## C15 ScAl2 (space group Fd-3m), Mg substituting for Sc, 1 in 8
DFT-PBEsol results
substitution energy: 1.35 eV

## Li2CdSiGe2 (space group R3m), (11-20) face, 6.5 Å thin film
DFT-PBE results
surface energy per unit area: 0.44 J/m²

## HfZrSe4, 2D sheet
DFT-PBEsol results
E_vac − E_VBM: 5.52 eV

## WMo4 (space group I4/m), (110) surface, 4.9 Å film
RPBE results
calculated VBM–CBM gap: 0.00 eV

## ReRu (space group R-3m), (11-20) face, 6.8 Å thin film
DFT-PBEsol results
density of states within about 0.2 eV of the Fermi energy: 0.999 states/eV per atom

## Ru3Co (space group C2/m), (001) face, 13.7 Å thin film
DFT (LDA) results
remark: doubtful
WF: 4.93 eV

## TaWSe4, neutral missing selenium atom (VSe) (next to 1 Ta and 2 W) in a sheet, 36-atom supercell, referenced to the pure elements
DFT-PBE results
ΔEf: 2.87 eV

## MgCr2O4 (space group I41/amd), Sb substituting for Mg, 1 in 4
DFT-PBE results
remark: doubtful
net spin magnetization integrated over the cell: 0.102 μ_B
maximum site-projected spin moment: 3.129 μ_B

## CoNiSi4 (space group P4/mmm), (101) face, 9.2 Å thin film
DFT-PBEsol results
surface energy per unit area: 1.53 J/m²

## PdNiSi2 (space group P21/m), (010) face, 3.4 Å thin film
PET-OMat-S (machine-learned potential) results
surface energy per unit area: 1.34 J/m²

## Sb, (11-20) slab, roughly 11 Å in thickness, outermost Sb sites occupied by Bi
DFT-PBE results
average nearest-neighbor distance: 2.920 angstrom
separation of the outermost nuclei along the surface normal: 8.598 angstrom
dNN between a substituted site and the rest of the film: 3.058 angstrom

## NbWSSe3 (space group Pmm2), vanadium incorporated on the niobium sublattice (next to 4 S and 2 Se), on 1 of 4 sublattice sites
r2SCAN+rVV10 results
lattice constant a: 3.334 angstrom
b: 12.79 angstrom
lattice parameter c: 5.778 angstrom
average of the 6 shortest interatomic distances from the doping site: 2.435 angstrom
change in average atomic volume: -1.261 %

## Cu2O (space group Pn-3m), neutral O vacancy, 24-atom cell
DFT-PBE results
mean radial displacement of the defect's first coordination shell (positive outward): -0.328 angstrom
largest displacement magnitude among host-lattice atoms: 0.328 angstrom

## FeNi4 (space group Immm), (001) face, 6.1 Å thin film
vdW-DF-cx results
WF: 4.78 eV
lab value: FeNi4 (Fm-3m): work function = 5 eV

## MgZnO2 (space group P3m1)
HSE06@PBE results
calculated VBM–CBM gap: 3.59 eV
lab value: Mg0.5Zn0.5O (alloy): band gap = 4.5 eV (film)

## Mo4S3Te2Se3 (space group Pm)
rev-vdW-DF2 results
remark: doubtful
electron band mass: 0.57 m_e